| Crystal | Symmetry | Case | Functional | Remark | Result |
|---|---|---|---|---|---|
| AlTiNbO<sub>6</sub> | #9 | Cd<sub>Al</sub>, sublattice concentration 1/4 | HSE | - | cell length a 12.28 angstrom; b 7.815 angstrom; lattice parameter c 5.452 angstrom; mean distance between the dopant and its 4 nearest neighbours 2.197 angstrom; per-atom volume change ΔV/V<sub>0</sub> 2.157 % |
| Ba<sub>2</sub>Sr<sub>8</sub>Mg | #12 | - | GAM | doubtful: it includes the strain energy of another functional's geometry | formation energy per atom 0.1 eV per atom |